Calculated properties

VCo2B4 in Immm by r2SCAN meta-GGA -> bulk modulus 311 GPa
Ti3Ta2Re4Pd in P4/mmm by r2SCAN meta-GGA -> bulk modulus 245 GPa
ordered YTe0.5Se0.5 in R3m by DFT (PBEsol) -> bulk modulus 77 GPa
Tl4SeCl2 in I-42d by r2SCAN+rVV10 -> bulk modulus 26 GPa
SrMnSi in P4/nmm by r2SCAN+rVV10 -> bulk modulus 49 GPa
TaNbC2 in Fd-3m by r2SCAN meta-GGA -> bulk modulus 326 GPa
CrNiP2 in P63/mmc by r2SCAN meta-GGA -> bulk modulus 130 GPa
Co4GeC13O13 in P-1 by r2SCAN+rVV10 -> bulk modulus 10 GPa
NaPtGa2 in Pnma by r2SCAN+rVV10 -> bulk modulus 87 GPa
AuBe5-type UNi5 by r2SCAN meta-GGA -> bulk modulus 190 GPa
Pt6ZnGa5 in P-62m by DFT (PBEsol) -> bulk modulus 158 GPa
TlCu18In9Ga8O36 in P-3m1 by r2SCAN meta-GGA -> bulk modulus 149 GPa
Sr4NiPd3B4N4 in P-42m by r2SCAN meta-GGA -> bulk modulus 111 GPa
La5N4H in C2/m by r2SCAN meta-GGA -> bulk modulus 96 GPa
Zr2TeO6 in P2_1/c by r2SCAN meta-GGA -> bulk modulus 101 GPa
RhCu12Ga3 in Pmm2 by r2SCAN meta-GGA -> bulk modulus 161 GPa
Cs4Cd6S9 in P1 by r2SCAN meta-GGA -> bulk modulus 21 GPa
Sc2GeN in P6_3/mmc by r2SCAN meta-GGA -> bulk modulus 131 GPa
HfZrWC3 in P6_3mc by r2SCAN meta-GGA -> bulk modulus 289 GPa
Co2NiSi in I-4m2 by r2SCAN meta-GGA -> bulk modulus 215 GPa
Y4Ir3 in I-43d by r2SCAN meta-GGA -> bulk modulus 101 GPa
Hf4Ta4Si9As3SeS3 in P4mm by r2SCAN meta-GGA -> bulk modulus 141 GPa
Zn3Al3O8 in R-3m by r2SCAN meta-GGA -> bulk modulus 197 GPa
RbSc4S6 in C2/m by r2SCAN meta-GGA -> bulk modulus 55 GPa